Calculated properties

- In4As3Sb (R3m): PBEsol volume 30 Å³ per atom
- Zr2VC3 (I4/mmm, tetragonal), fixed Zr2TiC3 cell: r2SCAN resistivity times mean free path, ρλ (along c) 13.16 10⁻¹⁶ Ω m²
- Hf2Ti2SSe7 (P3m1, trigonal), under biaxial strain of -1% in the (0001) plane: r2SCAN+D3(BJ) (remark: without LO-TO splitting) highest zone-center phonon frequency 328 cm⁻¹
- SrCu3Ag2 (P6/mmm, hexagonal): PBEsol volume 18 Å³ per atom